Computed values

| Compound | Case | Method | Remark | Quadrupole coupling eQVzz/h of ⁴⁷Ti [MHz] |
|---|---|---|---|---|
| rutile (titanium(IV) oxide) | complex of an O monovacancy and Ga incorporated on the Ti sublattice, charge 0, spin 1/2, about C1 symmetry, nucleus: Ti with 6 O at 1.84 to 2.06 Å, 2.82 Å from the atom with the most spin | DD-PBE0 on HSE06 geometries | not checked against measurements; the defect's images may have set the spin's place | 21.6 |